First-principles data

formula	symmetry	system	theory	remark	substitution energy [eV]
zircon-type VBiO₄	-	substitutional phosphorus impurity at the bismuth site (P_Bi), 1 in every 6 substituted	r2SCAN+D3(BJ)-ATM	-	1.0
Ba-La-Au compound Ba₂LaAu	P4mm	substitutional gallium impurity at the gold site (Ga_Au), 1 in every 8 substituted	HSE06	-	0.5
Co₂Ga₂Ge (cobalt gallium germanide)	P3̄m1	substitutional tin impurity at the gallium site (Sn_Ga), 1 in every 12 substituted	r²SCAN	-	0.6
zinc-blende HgTe	-	substitutional tin impurity at the mercury site (Sn_Hg), 1 in every 16 substituted	PBEsol	-	0.7
TiS₃ (titanium sulfide)	P2₁/m	substitutional aluminum impurity at the sulfur site (Al_S) (site 2 of 3), 1 in every 24 substituted	vdW-DF2	doubtful: it includes the strain energy of another functional's geometry	0.0
Sn₃SeTe₂	P3̄m1	substitutional sulfur impurity at the selenium site (S_Se), 1 in every 4 substituted	LDA	doubtful: it includes the strain energy of another functional's geometry	0.1
SrAu₃Si₂ (strontium gold silicide)	P1̄	substitutional aluminum impurity at the silicon site (Al_Si) (6-fold site), 1 in every 8 substituted	PBEsol	-	-0.5
Ba-Pd-In compound Ba₃Pd₇In₂	C2/m	substitutional lead impurity at the indium site (Pb_In), 1 in every 6 substituted	PET-OMAD-S (machine-learned potential)	-	0.7
BaScCuSe₃ (barium scandium copper selenide)	Cmcm	substitutional bromine impurity at the selenium site (Br_Se) (4-fold site), 1 in every 18 substituted	r²SCAN	-	0.8
Cd2HfSnO6	R3	Al substituting for Sn, 1 in 4	r2SCAN+rVV10	doubtful: it includes the strain energy of another functional's geometry	-0.9
Al₃P₂As	Cmc2₁	substitutional cadmium impurity at the aluminum site (Cd_Al) (site 2 of 3), 1 in every 36 substituted	LDA	doubtful: it includes the strain energy of another functional's geometry	1.9
RbCrCl₃ (rubidium chromium chloride)	C2/c	substitutional antimony impurity at the chromium site (Sb_Cr) (site 2 of 2), 1 in every 8 substituted	MACE-MPA-0 (machine-learned potential)	not the ground state	1.6
Mg-Ti-Rh compound Mg₃TiRh₄	P4/mmm	substitutional iron impurity at the rhodium site (Fe_Rh), 1 in every 16 substituted	r²SCAN	-	1.8
AgAlSe₂ (silver aluminum selenide)	P4̄m2	substitutional lead impurity at the silver site (Pb_Ag), 1 in every 8 substituted	r²SCAN	-	1.6
Cu2InAlO4	Imm2	Ge substituting for Al, 1 in 4	PBEsol	-	4.5
Nb-Ni-Al compound NbNi₂Al	P6₃/mmc	substitutional zinc impurity at the aluminum site (Zn_Al), 1 in every 8 substituted	OFR2	doubtful: it includes the strain energy of another functional's geometry	0.9
In₆N₃PAs₂	Cm	substitutional carbon impurity at the nitrogen site (C_N) (site 2 of 3), 1 in every 9 substituted	MS-B86bl	doubtful: it includes the strain energy of another functional's geometry	1.4
YPd₃AuB (yttrium palladium gold boride)	P6/mmm	substitutional calcium impurity at the yttrium site (Ca_Y) (18-fold site), 1 in every 6 substituted	HSE06	doubtful: it includes the strain energy of another functional's geometry	0.4
gupeiite (Fe₃Si)	-	substitutional zinc impurity at the iron site (Zn_Fe) (next to 4 Fe and 4 Si), 1 in every 24 substituted	MACE-MPA-0 (machine-learned potential)	-	1.0
CaY3	P63/mmc	Hf substituting for Ca, 1 in 6	rMS-RPBEl	doubtful: it includes the strain energy of another functional's geometry	-0.1
Ca-Ru-Ir-Sn compound Ca₂RuIrSn₄	Amm2	substitutional silver impurity at the iridium site (Ag_Ir), 1 in every 4 substituted	PBEsol	-	0.8
Ti2Pt2NiCuAl2	P-4m2	Ga substituting for Ni, 1 in 4	r²SCAN	-	0.6
Hg4S2SeTe	I-42m	As substituting for Te, 1 in 4	PET-OMat-S (machine-learned potential)	-	0.9
Al₂B₄N₅As	R3	substitutional germanium impurity at the aluminum site (Ge_Al) (site 2 of 2), 1 in every 8 substituted	PBEsol	-	4.5
Y3Mn2Ni7	C2/m	Re substituting for Mn, 1 in 6	LDA	doubtful: it includes the strain energy of another functional's geometry	-0.1
YCaO₂Cl	C2/m	substitutional bromine impurity at the chlorine site (Br_Cl), 1 in every 6 substituted	SevenNet-l3i5+D3(BJ) (machine-learned potential)	-	0.3
CdCu₂GeSe₂Te₂	Fmm2	substitutional arsenic impurity at the tellurium site (As_Te), 1 in every 8 substituted	r²SCAN	-	0.6
chalcopyrite AgGaSe2	I-42d	Cd substituting for Ga, 1 in 10	r²SCAN	-	0.9
Sn3Ge5SeTe7	P1	Al substituting for Ge (site 5 of 5), 1 in 10	PET-OMat-S (machine-learned potential)	-	-0.2
Ga₄NP₃	Pmm2	substitutional tellurium impurity at the phosphorus site (Te_P) (site 2 of 2), 1 in every 12 substituted	HSE06	doubtful: it includes the strain energy of another functional's geometry	1.2
Ti2PtNiSi2	R3m	Nb substituting for Ti (10-fold site), 1 in 8	r²SCAN	-	1.3
Ag2In2GeSe6	Cc	Al substituting for Ge, 1 in 4	HSE06	-	-0.4